First-principles data

Within r2SCAN+rVV10, a C atom (in C8H13Pt; bonded to H, 2 C and Pt; one of 4 alike) of reacted Pt(MeCp)Me3 (split into C8H13Pt (on Ge) and CH3 (on Ge)) on clean (100) surface of germanium with p(2×2) ordering of buckled dimers (adsorbate coverage of 0.78 per nm²) (remark: other products may be lower) is found to have a C–H bond length of 1.08 Å, a smallest bond length d(C–C) of 1.42 Å, a maximum C–C bond length of 1.43 Å, a C–Pt bond length of 2.37 Å and a vertical offset Δz from the highest non-H atom of the pre-adsorption surface of 3.5 Å.
Within rev-vdW-DF2, AlH(CH3)2I on the (001) face of Al/Cu-terminated η2-CuAl in the b < c < a setting is found to have a shortest adsorbate-to-substrate H–Al bond distance of 1.68 Å, a shortest adsorbate-to-substrate I–Al bond distance of 2.79 Å, an Al–C bond length in the adsorbate of 1.96 Å, an Al–H bond length in the adsorbate of 1.70 Å and an Al–I bond length in the adsorbate of 2.71 Å.
A magnesium–fluorine defect pair (Mg_Al–F_O) in sapphire (Al2O3) (charge +1, spin 1/2, about C1 symmetry, nucleus: Al with 6 O at 1.85 to 1.95 Å, 1.94 Å from the atom with the most spin) was studied in HSE (remark: HSE06, which gave the structure, may spread the hole too far), where its aluminum-27 nuclear quadrupole coupling eQV_zz/h equals 4.21 MHz, its EFG asymmetry parameter η equals 0.54, its net spin within the atom's Voronoi cell equals -0.005 electrons, its site-projected net spin of s character (PAW sphere) equals -0.002 electrons, its net p-electron spin within the atom's projector augmented-wave sphere equals -0.004 electrons and its integrated d spin density inside the atomic PAW sphere equals -0.001 electrons.
Within r²SCAN, a single Ca interstitial in silicon-rich amorphous SiN:H with 13% H content (q = 0 e, averaged over the simulation cells) (remark: the glass is a bond-switching model; charge or spin leaves the guest in some cells) is found to have a total magnetisation at the diffusion saddle point of 0.0 μB, a nearest-neighbor distance of Ca at the transition state of migration of 2.34 Å and an E_strain of the glass (transition state of migration) of 4.08 eV.
Within ωB97M-V/C-PCM//B3LYP-D4 with no outer waters and a literature proton hydration energy, the aqueous half-reaction [Ni(NH3)6]³⁺ + e⁻ → [Ni(NH3)6]²⁺ (remark: the same calculation in ωB97M-V/SMD missed its lab check) is found to have a standard-state reduction potential referenced to SHE of 2.16 V.
the reaction CH2CH2N(CH2)CH2* → CH2CH2NCH2* + CH2* on Al-terminated Ni2Al3(10-11) was studied in rev-vdW-DF2 (remark: this method missed its lab check), where its activation barrier relative to the adsorbed reactant equals 1.54 eV.
Within HSE06-D3(BJ)//r2SCAN+rVV10, the etch step (*Si)Si(OH)3 + H2O(g) → *SiH + Si(OH)4(g) (H2O breaking the last Si-Si back bond; once the site has reacted with 2 H2O) on hydrogen-passivated Si0.5Ge0.5(100)-2×1 surface with a single H bonded to every dimer atom (Si site with initial bond lengths Si–O 1.63, 1.64, 1.64 Å and Si–Si 2.35 Å, 2.35 Å bond cleaved, 1.22 nm² cell) (remark: not checked against measurements; may include the relief of strain in an etched pit; one random arrangement of the alloy) is found to have an energy of the separated products relative to the separated reactants of -0.83 eV, an energy of the adsorbed products relative to the separated reactants of -1.36 eV and an E_des of the gaseous product of 0.54 eV.
Within r²SCAN, a Si dangling bond (backed by two C and one N) with added OH near the interface of nitrided SiO2 on 4H-SiC(11-20) (d = 0.7 Å into 4H-SiC from interface 1) (remark: one site in one model; the site was built around H, so may be tight; a lower structure may be missing; its depth differs with its charge; not checked against measurements) is found to have a passivation reaction energy (negative if exothermic) exchanging atoms with O2 molecules and H2 molecules (Fermi level at mid-gap of 4H-SiC) of -5.18 eV and a passivation energy ΔE_pass with H2O as precursor and 1/2 H2 as by-product (negative = exothermic), EF at midgap of 4H-SiC of -2.69 eV.